Computed values

Within r2SCAN meta-GGA, cubic YPt₇ (Fm3̄m, No. 225) is found to have a shear modulus G of 59.8 GPa, an elastic modulus (E) of 165 GPa, a Poisson's ratio (μ) of 0.38, a ρ of 18.6 g/cm^3, a B of 222 GPa and a universal anisotropy of 0.38.
monoclinic Y₂Co₂Sn (C2/c, No. 15) was studied in r2SCAN meta-GGA, where its maximum local spin magnetic moment μ_spin within a sphere equals 1.47 Bohr magnetons, its average spin splitting within 1 eV below the valence band maximum equals 0.082 eV, its average spin splitting in the lowest 1 eV of unoccupied states equals 0.13 eV, its largest transport spin polarization equals 63 % and its energy of the lowest competing magnetic order relative to the lowest altermagnetic order equals 21 meV per magnetic atom.
Within r²SCAN+rVV10, rhombohedral MgInTe₂ (R3̄m, No. 166) is found to have an average Bader volume per Mg atom of 7.1 Å^3, an average Bader volume per In atom of 22.5 Å^3 and an average Bader volume per Te atom of 41.2 Å^3.
PdPtZn (Cm) was studied in r2SCAN meta-GGA, where its ρλ figure of merit along the worst transport axis equals 12.5 ×10⁻¹⁶ Ω m².